compound & symmetry & method & result \\
\hline
Ag$_{2}$Br$_{2}$CdI$_{2}$ & P1, No. 1 & r2SCAN-L & E$_{form}$ -0.67 eV/atom \\
CN$_{3}$Ti$_{5}$W$_{3}$ & Imm2, No. 44 & DFT (PBEsol) & volume per atom 12.2 Å3/atom \\
MnPd2Al4 & R-3m & SevenNet-0 (machine-learned potential) & E$_{form}$ -0.62 eV/atom \\
Br$_{6}$CdNi$_{2}$ & P-31m, No. 162 & r2SCAN+rVV10 & direction-averaged hole mass m$_{h}$ (harmonic mean) 0.920 m0; Voigt–Reuss–Hill shear modulus 12.44 GPa; VRH Young's modulus 32.10 GPa; single-crystal elastic constant C11 77.49 GPa; single-crystal elastic constant C12 25.43 GPa; single-crystal elastic constant C13 9.10 GPa \\